First-principles data

Mg₂BaGe₂ (I4/mmm) by DFT-LDA => N(E) within ~0.4 eV of E_F 0.356 states/eV per atom
tau4-Al₃FeSi₂ (Pbcn), cobalt replacing iron, 1 in 4 by HSE06 hybrid DFT => N(E) within ~0.4 eV of E_F 0.188 states/eV per atom
ZrSc₆S₈ (Fm-3m) by MVS => N(E) within ~0.4 eV of E_F 0.475 states/eV per atom
Cu₂PdLa₅ (Fmmm) by HISS => N(E) within ~0.4 eV of E_F 0.966 states/eV per atom